{"compound": "Ga on As's site near the interface of HfO2 on GaAs(110)", "system": "7.3 Å into the GaAs from interface 1, the upper (110) face of GaAs against HfO2, at a site bonded to 4 Ga", "method": "TASK", "remark": "one site in one model; shallow levels aren't counted", "most stable defect charge state with the Fermi energy at the valence-band maximum of GaAs [e]": 0.00, "lowest-energy charge state with the Fermi level at the GaAs CBM [e]": -2}